{"formula": "Zr2PtPdAl2", "sg": "P-6m2, hexagonal", "xc": "MS1", "DOS near EF (about ±0.4 eV) [states/eV per atom]": 0.597}
{"formula": "ordered Sc2AgIn0.5Al0.5", "sg": "R-3m, rhombohedral", "case": "(10-10) face, 4.2 Å slab", "xc": "r2SCAN+D3(BJ)-ATM", "DOS near EF (about ±0.2 eV) [states/eV per atom]": 1.155}
{"formula": "W2MoSeS3Te2", "sg": "Cm, monoclinic", "xc": "HSE06+D3", "mixing enthalpy with respect to Cm W2MoS4Te2 and Cm W2MoSe4Te2 [meV atom⁻¹]": -7.074}
{"formula": "Ru3Sn7", "sg": "Im-3m, cubic", "case": "Pd_{Ru} defect, 1 in every 12 substituted", "xc": "DFT-r2SCAN", "substitution energy E_sub [eV]": -0.8}
{"formula": "Mg4RhPd2Au", "sg": "R-3m, rhombohedral", "xc": "DFT-r2SCAN", "DOS near EF (about ±0.2 eV) [states/eV per atom]": 0.396}
{"formula": "ordered K0.25Li1.75O", "sg": "P-43m, cubic", "xc": "DFT-HSE06", "theoretical energy gap [eV]": 5.6}
{"formula": "NbIr8", "sg": "I4/mmm, tetragonal", "xc": "MACE-MPA-0 (machine-learned potential)", "remark": "without LO-TO splitting", "ω_max(Γ) [cm⁻¹]": 193}
{"formula": "RhPtNi2Ge2", "sg": "P4mm, tetragonal", "case": "v_{Rh}^0 defect, 24-atom supercell, elemental reference states", "xc": "SCAN+rVV10", "remark": "doubtful: it includes the strain energy of another functional's geometry", "energy of formation [eV]": 1.0}
{"formula": "La4CoSb2", "sg": "Cmmm, orthorhombic", "xc": "SevenNet-0 (machine-learned potential)", "remark": "doubtful: it relaxed to a cell whose proportions differ from the given one's by over 8%", "volume [Å3/atom]": 30}
{"formula": "Ag5Cu3", "sg": "R3m, rhombohedral", "case": "(11-20) face, 5.6 Å slab", "xc": "PET-OMat-S (machine-learned potential)", "surface energy σ [J m-2]": 1.0}
{"formula": "MgHfAs2", "sg": "R-3m, rhombohedral", "xc": "PET-OMat-S (machine-learned potential)", "softest optical mode frequency at q = 0 (negative if unstable) [cm⁻¹]": 94.49}
{"formula": "Zr2MoRh", "sg": "P4/mmm, tetragonal", "case": "v_{Rh}^0 defect, 32-atom supercell, elemental reference states", "xc": "DFT-r2SCAN", "energy of formation [eV]": 2.4}